formula; space group; system; theory; remark; result; observed
Nb2NaLiO6; Pmm2; -; SG4; -; "average electronic part of the relative permittivity 4.891; long-wavelength refractive index n∞ averaged over polarisation directions 2.212"; -
AlNb2WC2; P3m1; -; DFT-PBEsol; -; bulk elastic modulus 229 GPa; -
Zr2CuZn6; P6/mmm; -; DFT-HSE06; -; calculated Eg 0.00 eV; -
ZrScF6; Fm-3m; -; MS0; -; density of states N(E) averaged over approximately EF ± 0.2 eV 0.646 states/eV per atom; -
InCu3Sb2; I4/mmm; -; DFT-r2SCAN; -; average volume per atom 19.6 Å³/atom; -
zinc-blende SiGe; F-43m; +3.6% biaxial strain in the (111) plane, other dimensions held; DFT-r2SCAN; -; calculated Eg 0.41 eV; Si0.5Ge0.5 (alloy, amorphous): optical gap = 1.43 eV (film, hydrogenated a-Si,Ge:H, about 50 at.% Ge, magnetron sputtered, Tauc plot)
NaNbS3; Amm2; -; DFT-r2SCAN; -; mh* (harmonic average over directions) 0.594 m0; -
MgBa2S3; P-3m1; -; DFT-PBEsol; -; bulk elastic modulus 53 GPa; -
Pt2TiZrCa; I-4m2; -; r2SCAN+SOC; -; average volume per atom 21.6 Å³/atom; -
TiGeN2O; Cc; -; OFR2; doubtful; me* 2.16 m0; -
Ga5NAs4; I-4m2; -; DFT-PBEsol; -; bulk elastic modulus 81 GPa; -
NaCd2GaO4; I-42m; -; DFT-r2SCAN; -; mh* (harmonic average over directions) 0.689 m0; -
pseudocubic Si3P4; P-43m; biaxially strained by +0.75% in the (110) plane; DFT-HSE06; -; calculated min. direct gap 1.108 eV; -
Mg6Ti2NbPb3; C2/m; -; DFT-PBEsol; -; lowest zone-centre optic mode frequency (negative when imaginary) 70.97 1/cm; -
TlRh2CaGe; I4mm; at p = 5 GPa; DFT-PBEsol; -; lowest zone-centre optic mode frequency (negative when imaginary) 87.92 1/cm; -
PdKCsCl4; Pmmm; biaxially strained by -3% in the (001) plane; DFT-PBEsol; -; "strain energy 5.145 meV per atom; half-trace of the in-plane stress tensor (compression negative) -0.900 GPa"; -